Simulation summary

| Formula | Symmetry | Functional | Phonon contribution to the Helmholtz free energy (T = 50 K) [meV per atom] | Phonon contribution to the Helmholtz free energy (T = 100 K) [meV per atom] | Phonon contribution to the Helmholtz free energy (T = 200 K) [meV per atom] | Phonon contribution to the Helmholtz free energy (T = 298 K) [meV per atom] | Phonon contribution to the Helmholtz free energy (T = 600 K) [meV per atom] | Phonon contribution to the Helmholtz free energy (T = 1000 K) [meV per atom] |
|---|---|---|---|---|---|---|---|---|
| RuAlSr2O6 | Fm-3m, cubic | r2SCAN | 64 | 63 | 54 | 37 | -50 | -222 |
| ScNiSr3O6 | C2/c, monoclinic | r²SCAN+U | 56 | 55 | 45 | 27 | -67 | -248 |
| CoB2F8 | C2/c, monoclinic | r²SCAN+U+rVV10 | 84 | 81 | 71 | 53 | -33 | -199 |
| Y4Te2SeS4 | C2/m, monoclinic | r²SCAN+rVV10 | 31 | 26 | 6 | -25 | -163 | -405 |
| La2Pt2O7 | Fd-3m | r2SCAN | 63 | 61 | 51 | 33 | -58 | -234 |
| YCN2F | P2_1/m, monoclinic | r2SCAN | 95 | 94 | 86 | 71 | -8 | -163 |
| BiYO3 | C2/c, monoclinic | r2SCAN | 52 | 49 | 35 | 13 | -94 | -293 |
| Y2SiO4S | Pbcm | r2SCAN | 72 | 71 | 62 | 46 | -39 | -205 |
| Zr2La2O5Se2 | I4/mmm, tetragonal | r2SCAN | 49 | 46 | 33 | 10 | -99 | -300 |
| Pb2Li6O7 | P-1, triclinic | r2SCAN | 64 | 62 | 53 | 37 | -49 | -220 |
| Zr2ZnCaN4 | Cmcm, orthorhombic | r2SCAN | 62 | 60 | 50 | 32 | -59 | -236 |
| SrSnP2O8 | C2/c, monoclinic | r2SCAN | 89 | 88 | 79 | 64 | -13 | -166 |